DFT results

According to ωB97X-D3(BJ), gaseous CoF(iPr-amd) (name: (N,N'-diisopropylacetamidinato)fluorocobalt) has a Co-F distance of 1.795 Å, a Co-N distance (center to ligand) of 1.994 Å, a F-Co-N angle of 145 degrees and a N-Co-N angle of 67 degrees.